Calculated properties

- AgAuO·H2O [P2_1, #4]: r²SCAN+rVV10 magnetic moment 0.00 μ_B/atom